Within rVV10, ordered Mo0.25W0.75Te2 [P-1] is found to have a mean atomic volume of 27.0 Å³ per atom.
AlGaS2 [Cm] (on the lattice of AlGaSe2) was studied in mBJ, where its directionally averaged hole effective mass (harmonic mean) equals 1.308 m₀.